First-principles data

| compound | symmetry | case | theory | calculated E_gap [eV] | expt. |
|---|---|---|---|---|---|
| CrB-type zirconium monosilicide | - | under uniaxial strain of +1.5% in the [100] direction | HSE06 hybrid DFT | 0.00 | unstrained ZrSi (phase not stated): band gap = 0 eV (metallic, no gap) |
| Cu4Ni3Ir | Cmm2 | - | HISS | 0.00 | - |
| ScNaS2 | P63/mmc | - | optB88-vdW | 1.63 | - |
| C26H12Br4GaS14 | P21/m | (001) in-plane biaxial strain of +1.6%, no out-of-plane cell relaxation | SOGGA | 0.00 | - |
| PoCl2 | Fm-3m | - | HISS | 0.00 | - |
| CuAgRh4 | Amm2 | cell parameters taken from Co4AgCu | HSE06 hybrid DFT | 0.00 | - |
| Nb3As2 | P4/m | - | rSCAN | 0.00 | - |
| SrEu4Mg | P4/mmm | on the lattice of SrCa4Mg | r2SCAN meta-GGA | 0.00 | - |